First-principles data

## CdMg3O4 (space group Cm), (010) surface, 5.1 Å film
MACE-MPA-0+D3(BJ) (machine-learned potential) results
E_surf: 1.43 J/m^2

## Co2 Fe1 Ni2 (space group No. 12), (100) surface, 14.2 Å slab
r²SCAN results
remark: doubtful: it includes the strain energy of another functional's geometry
E_surf: 2.60 J/m^2

## fluorite-type Al2Cu (space group Fm-3m), (111) surface, 9.9 Å film
r²SCAN results
E_surf: 1.43 J/m^2

## cubic palladium diselenide, (001) surface, 12.5 Å slab
PET-OMat-S (machine-learned potential) results
E_surf: 0.20 J/m^2

## VN (vanadium mononitride) (space group No. 216), (110) surface, 4.6 Å slab
PBE results
E_surf: 1.47 J/m^2

## cassiterite (stannic oxide), (001) surface, 4.8 Å slab
PBEsol results
E_surf: 2.17 J/m^2

## Ge2 Pt1 Zr1 (space group No. 31), (100) surface, 8.1 Å slab
PET-OMat-S (machine-learned potential) results
E_surf: 1.13 J/m^2

## Li1 Nb2 O5 (space group No. 59), (010) surface, 12.1 Å slab
r²SCAN results
E_surf: 0.92 J/m^2

## gallium-I, (001) surface, 11.6 Å slab
PBE results
E_surf: 0.55 J/m^2
expt.: Ga (Cmce): mean surface energy 0.77 J/m² (293 K)

## Heusler Co2MnGa, (110) surface, 4.0 Å slab
PBE results
E_surf: 1.99 J/m^2

## wurtzite gallium(III) arsenide (space group No. 186), (10-10) surface, 6.9 Å slab
PET-OMat-S+D3(BJ) (machine-learned potential) results
E_surf: 0.71 J/m^2
expt.: GaAs (F-43m): surface energy 0.73 J/m² (single crystal, (110) face, indentation bend fracture)

## hcp Fe (space group P63/mmc), (0001) surface, 9.5 Å film
PBE results
remark: doubtful
E_surf: 2.92 J/m^2
expt.: Fe (δ, Im-3m): mean surface energy 2.08 J/m² (polycrystal)

## Mo1 Ru1 (space group No. 187), (11-20) surface, 6.9 Å slab
LDA results
remark: doubtful: it includes the strain energy of another functional's geometry
E_surf: 3.20 J/m^2

## cristobalite-type germania (space group No. 92), (001) surface, 7.3 Å slab
SevenNet-l3i5+D3(BJ) (machine-learned potential) results
E_surf: 1.55 J/m^2

## Ge1 Hg2 Li4 Mg1 (space group No. 160), (11-20) surface, 6.8 Å slab
r2SCAN+SOC results
remark: doubtful: it includes the strain energy of another functional's geometry
E_surf: 0.72 J/m^2

## Ca2N (dicalcium nitride) (space group No. 166), (11-20) surface, 3.6 Å slab
PBE results
E_surf: 0.60 J/m^2

## Al1 Ga2 N3 (space group No. 156), (11-20) surface, 4.8 Å slab
WC results
remark: doubtful: it includes the strain energy of another functional's geometry
E_surf: 2.24 J/m^2

## anti-NiAs-type niobium mononitride, (10-10) surface, 7.7 Å slab
PBEsol results
remark: doubtful: it includes the strain energy of another functional's geometry
E_surf: 2.67 J/m^2

## LiGaSe2 (LGSe) (space group No. 160), (11-20) surface, 6.1 Å slab
MS2 results
remark: doubtful: it includes the strain energy of another functional's geometry
E_surf: 0.32 J/m^2

## Mo1 N2 Ti1 (space group No. 164), (10-10) surface, 7.4 Å slab
PBEsol results
E_surf: 2.30 J/m^2

## pyrite-type ruthenium ditelluride, (001) surface, 6.4 Å slab
PBEsol results
E_surf: 1.01 J/m^2

## Al1 Cu1 Ni1 (space group No. 156), (11-20) surface, 4.0 Å slab
EAM (force field) results
E_surf: 1.59 J/m^2

## Ge1 Si1 W1 (space group No. 65), (100) surface, 9.3 Å slab
PBE results
E_surf: 1.85 J/m^2

## ordered Cd0.25Zn0.75O (space group No. 8), (010) surface, 8.3 Å slab
WC results
remark: doubtful: it includes the strain energy of another functional's geometry
E_surf: 0.88 J/m^2

## wurtzite CdTe (space group P63mc), (11-20) surface, 7.0 Å film
RPBE+D3 results
remark: doubtful: it includes the strain energy of another functional's geometry
E_surf: 0.26 J/m^2

## rock-salt HfN (space group Fm-3m), (001) surface, 6.8 Å film
PBE results
E_surf: 1.43 J/m^2

## B1 In1 N1 Sb1 (space group No. 160), (11-20) surface, 9.0 Å slab
PBEsol results
E_surf: 0.58 J/m^2

## xenotime-type lutetium orthophosphate, (110) surface, 7.2 Å slab
PBE results
remark: doubtful: it includes the strain energy of another functional's geometry
E_surf: 0.87 J/m^2

## ordered In0.4Ga0.2Al0.4As (space group No. 160), (11-20) surface, 4.1 Å slab
PBEsol results
E_surf: 0.53 J/m^2

## As4 Mo5 (space group No. 87), (110) surface, 20.5 Å slab
PBE results
E_surf: 0.96 J/m^2

## As1 Ga1 Hf1 Ni2 (space group No. 107), (100) surface, 7.6 Å slab
MACE-MPA-0 (machine-learned potential) results
E_surf: 1.13 J/m^2

## hcp Ag (space group P63/mmc), (0001) surface, 14.1 Å film
PBEsol results
E_surf: 1.03 J/m^2
expt.: Ag (Fm-3m): mean surface energy 1.14 J/m²